{"formula": "interstitially N-doped Σ3 (111)[1-10] symmetric tilt GB in bcc Mo", "case": "one N atom per 0.17 nm² of boundary, pulled along its normal at 0 K with the lateral lattice held, 30-site bicrystal 4.5 Å across at its narrowest with boundaries 14 Å apart, strain counted from the clean bicrystal's length, tension positive", "xc": "GGA-PBEsol", "tensile stress at 0% strain [GPa]": -4.4, "tensile stress at 3% strain [GPa]": 7.9, "tensile stress at 6% strain [GPa]": 17.4, "tensile stress at 9% strain [GPa]": 24.7, "tensile stress at 12% strain [GPa]": 30.4}
{"formula": "Σ3 (111)[1-10] symmetric tilt grain boundary in fcc Cu", "case": "pulled along its normal at 0 K with the lateral lattice held, 12-site bicrystal 2.5 Å across at its narrowest with boundaries 12 Å apart, 450 eV cutoff, strain counted from the clean bicrystal's length, tension positive", "xc": "GGA-PBEsol", "remark": "not fully relaxed", "tensile stress at 20.25% strain [GPa]": 14.9, "tensile stress at 21% strain [GPa]": 17.5}
{"formula": "B at an interstitial site in the Σ9(114)[1-10] symmetric tilt grain boundary of bcc W", "case": "one B atom per 0.21 nm² of boundary, pulled along its normal at 0 K with the lateral lattice held, 34-site bicrystal 4.5 Å across at its narrowest with boundaries 13 Å apart, strain counted from the clean bicrystal's length, tension positive", "xc": "RPBE", "tensile stress at 0% strain [GPa]": -4.5, "tensile stress at 3% strain [GPa]": 8.5, "tensile stress at 6% strain [GPa]": 19.2, "tensile stress at 9% strain [GPa]": 27.5, "tensile stress at 12% strain [GPa]": 33.5, "tensile stress at 15% strain [GPa]": 37.8}